Computed values

## 180-degree domain wall lying in (110) in ferroelectric Pca21 HfO2, with the tetragonal pattern reversed and the polar layers in register
r²SCAN results
remark: not checked against measurements
domain wall energy per unit area: 184.7 mJ/m²
barrier per unit wall area for the whole wall to advance one step, oxygen through the cation plane: 53.6 mJ/m²
change in polarisation across the wall, with O crossing the cation plane: 138.7 μC/cm²

## the 180° domain wall on (010) in polar orthorhombic (Pca21) ZrO2, with the tetragonal pattern reversed and the polar layers shifted by half a cell, strained across the polar axis by 0% along a and +3% along b
r²SCAN results
remark: not checked against measurements; the cell's two walls may interact
domain wall energy per unit area: 217.6 mJ/m²

## the 180° domain wall on (010) in polar orthorhombic (Pca21) Hf0.5Zr0.5O2, with the tetragonal pattern reversed and the polar layers shifted by half a cell, cations ordered in planes that alternate along c, at -1% biaxial strain across the polar axis
GGA-PBEsol results
remark: not checked against measurements
domain wall energy per unit area: 257.8 mJ/m²
barrier for the whole wall to move one step, with oxygen staying in its cation tetrahedron: 446.5 mJ/m²
change of P across the DW, with O remaining inside its cation tetrahedron: 115.0 μC/cm²